Within GGA-PBEsol, Ag3SbS2Te2 (C2) (remark: without LO-TO splitting) is found to have a top zone-centre optical mode of 304 1/cm. rhombohedral RhLa2 (R-3m, No. 166) ((0001) plane strained biaxially by -2.4%, remaining dimensions unchanged) was studied in HSE (remark: without LO-TO splitting), where its top zone-centre optical mode equals 133 1/cm.